First-principles data

Ir2ZnAl, (110) film, about 13 Å thick, with Sc for the outermost Ir; PBEsol (remark: doubtful); density of states within about 0.2 eV of the Fermi level: 0.561 states/eV per atom
CuPd<sub>3</sub>, film with its surfaces parallel to the (0001) planes, around 9 angstroms thick, outermost copper swapped out for gold; PBEsol; density of states within about 0.2 eV of the Fermi level: 1.272 states/eV per atom
CoGe<sub>2</sub> (1 0 1) surface in I4/mcm, 5.6-Å-thick slab; r²SCAN; density of states within about 0.2 eV of the Fermi level: 0.507 states/eV per atom
Ni<sub>2</sub>Sc<sub>3</sub>Mg in P4/mmm; HSE06; density of states within about 0.2 eV of the Fermi level: 0.525 states/eV per atom
RuTi, film with its surfaces parallel to the (110) planes, around 9 angstroms thick, outermost titanium swapped out for aluminum; PBEsol; density of states within about 0.2 eV of the Fermi level: 0.613 states/eV per atom
GaInPd<sub>2</sub>Ca, film with its surfaces parallel to the (100) planes, approximately 9 Å thick, indexed in the ordered unit cell, with Al on the outermost Ga sites; r²SCAN; density of states within about 0.2 eV of the Fermi level: 0.475 states/eV per atom
Ga<sub>4</sub>Ag<sub>2</sub>PdBa (10-10) surface in R-3m, 6.3-Å-thick slab; LDA; density of states within about 0.2 eV of the Fermi level: 0.410 states/eV per atom
VMo2 in C2/m, (001) surface, 4.4 Å film; r²SCAN; density of states within about 0.2 eV of the Fermi level: 1.347 states/eV per atom
Fe8Zn in I4/mmm; r²SCAN+rVV10; density of states within about 0.2 eV of the Fermi level: 0.626 states/eV per atom; spin polarisation near the Fermi level: -50.48 %; largest spin moment on one atom: 2.806 μB
AuTa<sub>2</sub> in Fmmm; rev-vdW-DF2; density of states within about 0.2 eV of the Fermi level: 0.627 states/eV per atom; mean Fermi velocity: 4.974 10⁵ m/s
Sc2CuGa3 in P3m1, (11-20) surface, 10.5 Å film; r²SCAN+D3(BJ)-ATM; density of states within about 0.2 eV of the Fermi level: 0.510 states/eV per atom
Sc<sub>4</sub>SiSe<sub>3</sub> (1 0 0) surface in I4/mmm, 13.5-Å-thick slab; r²SCAN+SOC; density of states within about 0.2 eV of the Fermi level: 0.459 states/eV per atom
Al<sub>3</sub>TiHf<sub>2</sub> (10-10) surface in P6<sub>3</sub>/mmc, 9.2-Å-thick slab; r²SCAN+SOC; density of states within about 0.2 eV of the Fermi level: 0.907 states/eV per atom
Co<sub>3</sub>Mn<sub>2</sub>Ge (10-10) surface in P-3m1, 6.9-Å-thick slab; r²SCAN; density of states within about 0.2 eV of the Fermi level: 0.597 states/eV per atom; spin polarisation near the Fermi level: 16.16 %; largest spin moment on one atom: 3.865 μB
ScYSb<sub>2</sub> (1 0 0) surface in Pmmn, 8.4-Å-thick slab; MGGAC; density of states within about 0.2 eV of the Fermi level: 0.100 states/eV per atom
Zn<sub>4</sub>Cu<sub>2</sub>Mg in R-3m; LDA; density of states within about 0.2 eV of the Fermi level: 0.196 states/eV per atom
InAuHf (11-20) surface in P-6m2, 7.0-Å-thick slab; HSE06; density of states within about 0.2 eV of the Fermi level: 0.515 states/eV per atom
Zr2FeIn in P4/mmm, (110) surface, 6.7 Å film; HSE06; density of states within about 0.2 eV of the Fermi level: 0.419 states/eV per atom; spin polarisation near the Fermi level: 13.31 %
LaNiIn in P-62m, (10-10) surface, 19.2 Å film; r²SCAN; density of states within about 0.2 eV of the Fermi level: 0.820 states/eV per atom
ZnInGeAs3 in Cm; r²SCAN; density of states within about 0.2 eV of the Fermi level: 0.013 states/eV per atom
Co<sub>2</sub>SrSb<sub>2</sub> in I4/mmm; HISS; density of states within about 0.2 eV of the Fermi level: 0.297 states/eV per atom; spin polarisation near the Fermi level: -34.95 %; largest spin moment on one atom: 1.844 μB
Zr<sub>2</sub>Sc<sub>3</sub>N<sub>4</sub> (10-11) surface in R-3m, 11.0-Å-thick slab; vdW-DF3-opt2; density of states within about 0.2 eV of the Fermi level: 0.515 states/eV per atom
ReMoS<sub>2</sub>Se<sub>2</sub> in Pm; r²SCAN+rVV10; density of states within about 0.2 eV of the Fermi level: 0.482 states/eV per atom
Mo<sub>3</sub>Ti (0 1 0) surface in Cmmm, 11.2-Å-thick slab; r²SCAN; density of states within about 0.2 eV of the Fermi level: 0.996 states/eV per atom
AuPt<sub>2</sub> (1 0 0) surface in I4/mmm, 5.6-Å-thick slab; v2-sregTM; density of states within about 0.2 eV of the Fermi level: 1.484 states/eV per atom
CuIr<sub>4</sub>RuW<sub>2</sub> in P3m1; BLYP; density of states within about 0.2 eV of the Fermi level: 0.761 states/eV per atom
SnNi<sub>2</sub>BaSb (1 0 0) surface in P4/nmm, 6.8-Å-thick slab; r²SCAN; density of states within about 0.2 eV of the Fermi level: 0.810 states/eV per atom
Pd<sub>2</sub>RhV<sub>2</sub> (1 1 0) surface in I4/mmm, 3.8-Å-thick slab; r²SCAN+SOC; density of states within about 0.2 eV of the Fermi level: 1.089 states/eV per atom
IrRu<sub>2</sub>Sc<sub>3</sub> (10-10) surface in P-3m1, 11.7-Å-thick slab; HSEsol; density of states within about 0.2 eV of the Fermi level: 0.401 states/eV per atom
IrCr (11-20) surface in P-6m2, 6.6-Å-thick slab; r²SCAN+rVV10 (remark: doubtful: the cells may be in different spin or electronic states, so their differences needn't come from the stated change); density of states within about 0.2 eV of the Fermi level: 0.993 states/eV per atom
WCuAl in P3112; rMS-RPBEl; density of states within about 0.2 eV of the Fermi level: 0.606 states/eV per atom
Pd<sub>4</sub>CoFe (1 1 0) surface in P4/mmm, 7.6-Å-thick slab; PBEsol; density of states within about 0.2 eV of the Fermi level: 1.075 states/eV per atom; spin polarisation near the Fermi level: -67.85 %; largest spin moment on one atom: 3.193 μB